DFT results

C15 ZrFe2 (space group Fd-3m) by optB88-vdW → elastic stiffness constant C33 220 GPa, elastic stiffness constant C44 74.5 GPa, elastic stiffness constant C66 74.5 GPa
cobalt fluoride (CoF2) (space group P42/mnm) by B3LYP → elastic stiffness constant C33 197 GPa, elastic stiffness constant C44 38.7 GPa, elastic stiffness constant C66 83.1 GPa
orthorhombic Fe7C3 (space group Pnma) by r2SCAN+rVV10 → elastic stiffness constant C33 412 GPa, elastic stiffness constant C44 102 GPa, elastic stiffness constant C66 71.9 GPa
rock-salt YbSe (space group Fm-3m) by r2SCANh → elastic stiffness constant C33 133 GPa, elastic stiffness constant C44 31.6 GPa, elastic stiffness constant C66 31.6 GPa